| formula | case | method | remark | result |
|---|---|---|---|---|
| N-transfer step from adsorbed NBN to the Ir(211) surface, NBN* → BN* + N* | - | rev-vdW-DF2 | not checked against measurements | reaction energy (each species adsorbed separately) -1.02 eV |
| F-transfer step from adsorbed POF3 to the Rh(111) surface, POF3* → PF2O* + F* | - | RPBE//rev-vdW-DF2 | not checked against measurements | reaction energy (each species adsorbed separately) -0.61 eV |
| otherwise clean Si(001)-2×1 | reaction H* + H* → H2(g) (recombinative desorption) at the two atoms of one dimer (Si-H and Si-H), 2.36 nm² cell | HSE06-D3(BJ)//r²SCAN+rVV10 | not checked against measurements | reaction energy (to the separated products) 2.04 eV; reaction energy (to the adsorbed products, before desorption) 1.94 eV; desorption energy of the gaseous product 0.10 eV |
| bare Mo(110) | reaction MoO2Cl2 → MoOCl2* + O* at a full inhibitor layer of acetylacetone (enol) (bound by Hacac → C5H7O2* + ½ H2; 3.3 per nm²), 1.54 nm² cell | optB88-vdW//r²SCAN+rVV10 | not checked against measurements; the inhibitors move aside, over an unknown barrier | reaction energy (from the separated reactants to the adsorbed products) -1.67 eV |
| Ru(CH3C(CH2)C(CH2)CH2)* → Ru* + CH3C(CH2)C(CH2)CH2* on Ru(10-15) | - | rev-vdW-DF2 | this method puts whole depositions too far uphill | reaction energy (each species adsorbed separately) 0.20 eV |
| W (110), bare | reaction RuCpEt(CO)2 → Ru(C5H5)Et(CO)* + CO* (RuCpEt(CO)2 = dicarbonyl(cyclopentadienyl)(ethyl)ruthenium), A = 1.13 nm² per cell | optB88-vdW//r²SCAN+rVV10 | not checked against measurements | reaction energy (from the separated reactants to the adsorbed products) -4.16 eV |
| the reaction cyclo[CCCHCHCH]* → CCHCHCHC* on Al-terminated γ-TiAl(110) | - | RPBE//rev-vdW-DF2 | not checked against measurements | reaction energy (each species adsorbed separately) -0.40 eV |
| loss of one H atom from adsorbed HCO to the surface, forming CO* and H*, on Si-terminated TaSi2(10-12) | - | r²SCAN+rVV10//rev-vdW-DF2 | not checked against measurements | reaction energy (each species adsorbed separately) -0.17 eV |